DFT results

r2SCAN+D4 gives CsRb5Au2Br4 (space group C2/m) (-1.5% biaxial strain in the (001) plane, other dimensions held) a strain-induced change in total energy of 1.763 meV atom⁻¹ and a ⟨σ_∥⟩ (tension positive) of -0.460 GPa.
PBEsol predicts that rhombohedral thallium hexafluorophosphate (TlPF6) (space group R-3m) ((0001)-plane biaxial strain: +1.6%, cell clamped out of plane) has a strain-induced change in total energy of 0.783 meV atom⁻¹ and a ⟨σ_∥⟩ (tension positive) of 0.484 GPa.
r2SCAN+rVV10+SOC gives monoclinic lead magnesium tin selenide (Pb2MgSnSe4) (space group P2/m) (+2.25% strain applied along the [010] axis) a strain-induced change in total energy of 2.517 meV atom⁻¹ and a uniaxial stress σ (positive in tension) of 1.371 GPa.
rigid-ion Morse (force field) predicts that BaAl2O4 (space group P6322) (+1.5% uniaxial strain along [0001]) has a strain-induced change in total energy of 1.733 meV atom⁻¹ and a uniaxial stress σ (positive in tension) of 2.518 GPa.
MACE-MPA-0 (machine-learned potential) gives tetragonal yttrium scandium indium nitride (YSc2InN4) (space group P4/mmm) (+1% (001) biaxial strain) a strain-induced change in total energy of 2.917 meV atom⁻¹ and a ⟨σ_∥⟩ (tension positive) of 3.590 GPa.
PBEsol gives CaMg5As4 (space group P-3m1) (-4.5% biaxial strain in the (10-10) plane, other dimensions held) a strain-induced change in total energy of 38.67 meV atom⁻¹ and a ⟨σ_∥⟩ (tension positive) of -6.941 GPa.
PET-OMAD-S (machine-learned potential) gives rhombohedral lithium tin arsenide (LiSnAs) (space group R-3m) (-1% (10-10) biaxial strain) a strain-induced change in total energy of 0.960 meV atom⁻¹ and a ⟨σ_∥⟩ (tension positive) of -0.694 GPa.
MS-PBEl predicts that sinoite (disilicon dinitride oxide) (shear strain of +1.12% between the [001] and [100] directions) has a strain-induced change in total energy of 0.323 meV atom⁻¹ and a shear stress σ_s of 0.692 GPa.
PBEsol gives orthorhombic Ru-Ga compound RuGa2 (space group Fddd) (-1% (100) biaxial strain) a strain-induced change in total energy of 3.369 meV atom⁻¹ and a ⟨σ_∥⟩ (tension positive) of -3.957 GPa.
SevenNet-0 (machine-learned potential) predicts that trigonal Al3N2P (space group P3m1) (shear strain of +1.5% between the [0001] and [11-20] directions) has a strain-induced change in total energy of 0.443 meV atom⁻¹ and a shear stress σ_s of 0.721 GPa.
PET-OMAD-S (machine-learned potential) predicts that orthorhombic germanium disulfide (GeS2) (space group Fdd2) (shear strain of +3% between the [001] and [010] directions) has a strain-induced change in total energy of 0.472 meV atom⁻¹ and a shear stress σ_s of 0.177 GPa.
PBEsol gives orthorhombic ordered In0.5Ga0.5P0.5Sb0.5 (space group Pmm2) (+3% strain along the [100] axis, no transverse cell relaxation) a strain-induced change in total energy of 7.167 meV atom⁻¹ and a uniaxial stress σ (positive in tension) of 2.689 GPa.
PBEsol gives AlN (space group Fm-3m) (+1.2% biaxial strain in the (001) plane) a strain-induced change in total energy of 3.438 meV atom⁻¹ and a ⟨σ_∥⟩ (tension positive) of 5.553 GPa.
SevenNet-l3i5 (machine-learned potential) predicts that Sr2TaNbO7 (space group Cm) (-3% biaxial strain in the (001) plane) has a strain-induced change in total energy of 8.692 meV atom⁻¹ and a ⟨σ_∥⟩ (tension positive) of -2.627 GPa.
optPBE-vdW gives layered lithium niobite (+2% strain applied along the [11-20] axis) a strain-induced change in total energy of 4.222 meV atom⁻¹ and a uniaxial stress σ (positive in tension) of 7.150 GPa.
PET-OMat-S+D3(BJ) (machine-learned potential) gives triclinic NbTe2Br2 (space group P-1) (+1.5% (001) biaxial strain) a strain-induced change in total energy of 3.491 meV atom⁻¹ and a ⟨σ_∥⟩ (tension positive) of 1.282 GPa.
vdW-DF predicts that hexagonal La-Au-Sn compound LaAuSn (space group P6_3mc) (-2% (0001) biaxial strain) has a strain-induced change in total energy of 9.290 meV atom⁻¹ and a ⟨σ_∥⟩ (tension positive) of -2.485 GPa.
PET-OMat-S (machine-learned potential) gives tetragonal cesium rubidium calcium chloride (CsRbCaCl4) (space group I4mm) (-1.2% (001) biaxial strain) a strain-induced change in total energy of 1.335 meV atom⁻¹ and a ⟨σ_∥⟩ (tension positive) of -0.514 GPa.
MACE-MPA-0 (machine-learned potential) predicts that tetragonal barium iron carbide (BaFe2C2) (space group I4/mmm) (-3% (001) biaxial strain) has a strain-induced change in total energy of 23.06 meV atom⁻¹ and a ⟨σ_∥⟩ (tension positive) of -8.591 GPa.
r2SCAN predicts that CsPbInCl6 (space group P312) (-2.4% uniaxial strain along [11-20], other dimensions held) has a strain-induced change in total energy of 1.610 meV atom⁻¹ and a uniaxial stress σ (positive in tension) of -0.581 GPa.
r2SCAN gives rhombohedral ordered MgSe0.25Te0.75 (space group R3m) ((0001)-plane biaxial strain: -2.4%, cell clamped out of plane) a strain-induced change in total energy of 11.01 meV atom⁻¹ and a ⟨σ_∥⟩ (tension positive) of -2.422 GPa.
optB86b-vdW predicts that rhombohedral barium titanate (+2.25% strain along the [11-20] axis, no transverse cell relaxation) has a strain-induced change in total energy of 4.595 meV atom⁻¹ and a uniaxial stress σ (positive in tension) of 5.399 GPa.
PET-OMat-S+D3(BJ) (machine-learned potential) gives zinc-blende beryllium sulfide (space group F-43m) (-1% strain applied along the [110] axis) a strain-induced change in total energy of 0.798 meV atom⁻¹ and a uniaxial stress σ (positive in tension) of -1.814 GPa.
PBEsol predicts that orthorhombic ordered BaMg0.5Cd1.5Ge2 (space group C222) (-1% (001) biaxial strain) has a strain-induced change in total energy of 1.205 meV atom⁻¹ and a ⟨σ_∥⟩ (tension positive) of -0.935 GPa.